Calculated properties

rhombohedral BPd6Y2 (10-11) surface (R-3m, rhombohedral), 9.7 Å slab | r2SCAN (remark: doubtful) | density of states within about 0.2 eV of the Fermi level 0.317 states/eV per atom
Mg4LaIr2 (P42/mnm), (100) surface, 8.4 Å film | LDA | density of states within about 0.2 eV of the Fermi level 0.375 states/eV per atom